Simulation summary

Task: estimate the PET-MAD-S 1.6 (machine-learned potential) result for In3TeSeS2 (space group P1, no. 1).
Answer: ΔE relative to the P-1 ordered structure (80% unlike pairs) -0.318 meV atom⁻¹

Q: What does DFT (LDA) give for Ti2TaMoC3 (space group P1, no. 1) (remark: doubtful: it includes the strain energy of another functional's geometry)?
A: The ΔE relative to the P-1 ordered structure (80% unlike pairs) is -4.199 meV atom⁻¹.